Simulation summary

[PBE] elemental silver: elastic stiffness constant C44 = 41.55 GPa, Poisson's ratio (Voigt–Reuss–Hill average) = 0.363, aggregate compressional wave velocity V_P = 3.565 km s⁻¹, transverse wave speed c_T in a polycrystalline solid = 1.655 km s⁻¹, Debye temperature from elastic constants = 212.4 K [measured: C44 = 46.1 GPa (fcc, 298 K), Poisson's ratio = 0.37 (fcc), longitudinal speed of sound = 3.71 km/s, transverse speed of sound = 1.59 km/s (293 K, isotropic solid), Debye temperature = 215 K (fcc)]
[r2SCAN] Br1 Cl1 I4 K2 Sn1 [#107]: calculated band gap E_g = 0.80 eV